DFT results

wurtzite Zn0.67Mg0.33O with Se on 4.17% of the anion sites, stress-free, one quasi-random Zn32Mg16O46Se2 cell | PBEsol (remark: not checked against measurements) | static dielectric constant perpendicular to c at fixed strain: 8.37 | static dielectric constant along c at fixed strain: 9.61
NH2/NH-terminated β-Si3N4(10-10) (4.5 NH2/nm², 4.5 NH/nm²), etch step (*N)3SiF + HCl(g) → (*N)2SiClF + *NH (HCl breaking the Si-N back bond), A_cell = 1.32 nm² | r²SCAN+rVV10 (remark: not checked against measurements) | energy of reaction (infinitely separated reactants to product): 0.45 eV | ΔE_rxn (separated reactants → product, best site found): 0.23 eV
alpha-quartz SiO2 (space group P3221), F on O's site next to Sn on Si's site, net spin 1 μB at charge 0 and 0 μB at charge -1, in a metastable form at charge 0 | DD-r²SCAN (remark: it has rearranged away from the named sites; such values missed their lab check) | vertical emission energy for radiative capture of an electron by the defect in charge state 0: 2.87 eV | vertical electron photoionization energy of the defect in charge state -1: 5.97 eV | E_em for hole capture at q = -1 (vertical, if radiative): 4.61 eV | vertical photoionisation energy for hole release from charge state 0: 7.72 eV
SiO2 on Si0.5Ge0.5(001) strained to Si, O atom (bonded to 2 Si at 1.60 to 1.64 Å with an angle of 145°; 3.2 Å from the defect's centre; 0.8 Å into the amorphous SiO2 from the interface) at a Si dangling bond (backed by two Si and one Ge, a model of the Pb1 centre) (charge -1; 0.7 Å into the Si0.5Ge0.5 from the interface) in a stack | r²SCAN ΔSCF on HSE06 geometries (remark: atoms' shifts narrowly missed their lab check; one small model of the interface; the alloy is an ordered stand-in) | O 1s core-electron binding energy shift (ΔCEBE), zeroed at the interior average of the amorphous SiO2 film without the defect: -1.34 eV